BaPdCu [P-6m2] was studied in r2SCAN+rVV10, where its crystal density equals 6.93 g/cm³, its cohesion energy equals 3.90 eV/atom and its DOS at the Fermi level equals 0.362 per eV per atom. Within r2SCAN+rVV10, Cs3BiTe3 [Pnma] is found to have a crystal density of 4.49 g/cm³, a signed distance to the hull of all other phases (positive above) of 27 meV atom⁻¹ and a cohesion energy of 2.73 eV/atom. RbTlO2 [I-42d] was studied in r²SCAN, where its crystal density equals 6.65 g/cm³, its signed distance to the hull of all other phases (positive above) equals 40 meV atom⁻¹ and its cohesion energy equals 3.19 eV/atom. Li3SrNiBi5 [P4/nmm] was studied in r2SCAN+rVV10, where its crystal density equals 7.76 g/cm³, its signed distance to the hull of all other phases (positive above) equals 145 meV atom⁻¹, its cohesion energy equals 2.77 eV/atom and its DOS at the Fermi level equals 0.38 per eV per atom. BaBe8As2P4 [Immm] was studied in r2SCAN+rVV10, where its crystal density equals 3.53 g/cm³, its signed distance to the hull of all other phases (positive above) equals 28 meV atom⁻¹ and its cohesion energy equals 4.03 eV/atom. Within r²SCAN, LiMgGa10O16 [C2221] is found to have a crystal density of 5.74 g/cm³, a signed distance to the hull of all other phases (positive above) of 44 meV atom⁻¹, a cohesion energy of 4.88 eV/atom and a DOS at the Fermi level of 0.04 per eV per atom. Within r2SCAN+rVV10, Bi3O4F2 [P42/mnm] is found to have a crystal density of 7.92 g/cm³, a signed distance to the hull of all other phases (positive above) of 190 meV atom⁻¹, a cohesion energy of 3.86 eV/atom and a DOS at the Fermi level of 0.34 per eV per atom. Within vdW-DF3-opt2, Pt2TeSe2 [R-3m] is found to have a crystal density of 10.44 g/cm³, a signed distance to the hull of all other phases (positive above) of 37 meV atom⁻¹ and a DOS at the Fermi level of 0.30 per eV per atom. NaBaBr3 [Pnma] was studied in r²SCAN, where its crystal density equals 4.31 g/cm³, its signed distance to the hull of all other phases (positive above) equals 33 meV atom⁻¹ and its cohesion energy equals 3.64 eV/atom. mercury sulfide [C2/c] was studied in r²SCAN, where its crystal density equals 7.45 g/cm³, its signed distance to the hull of all other phases (positive above) equals 24 meV atom⁻¹ and its cohesion energy equals 1.93 eV/atom. As measured, HgS (phase not stated) has a density of 8.124 g/cm³ (specific gravity relative to water) and a cohesive energy of 391 kJ/mol (heats of formation). Within r²SCAN, GdAu3O6 [R-3] is found to have a crystal density of 10.69 g/cm³, a signed distance to the hull of all other phases (positive above) of 84 meV atom⁻¹ and a cohesion energy of 4.15 eV/atom. Within r²SCAN, TmBN2 [R-3m] is found to have a crystal density of 6.44 g/cm³ and a signed distance to the hull of all other phases (positive above) of 96 meV atom⁻¹. Within r2SCAN+rVV10, distorted-rutile niobium dioxide [I41/a] is found to have a crystal density of 5.91 g/cm³, a signed distance to the hull of all other phases (positive above) of -37 meV atom⁻¹ and a cohesion energy of 6.97 eV/atom. When it is measured, the density is 5.9 g/cm³ (single crystal, 293 K) and the cohesive energy is 6.9272 eV per atom (tetragonal, 0 K). Within r²SCAN, silver diphosphide [C2/c] is found to have a crystal density of 4.72 g/cm³, a signed distance to the hull of all other phases (positive above) of 57 meV atom⁻¹ and a cohesion energy of 3.21 eV/atom. In experiments on AgP2 (P21/c), the density is 5.01 g/cm³. Within r²SCAN, SnAs3 [Pnnm] is found to have a crystal density of 5.09 g/cm³, a signed distance to the hull of all other phases (positive above) of 26 meV atom⁻¹ and a cohesion energy of 2.98 eV/atom. RbYF4 [Cmcm] (no spin) was studied in r²SCAN, where its crystal density equals 3.32 g/cm³ and its cohesion energy equals 5.34 eV/atom.